Computed values

crystal & symmetry & method & remark & E_mix (ref. AlBN2 and AlBP2, both Imm2) [meV/atom] \\
\hline
Al2B2P3N & Imm2 & PET-OMat-S (machine-learned potential) & doubtful: it includes the strain energy of another functional's geometry & 18.10 \\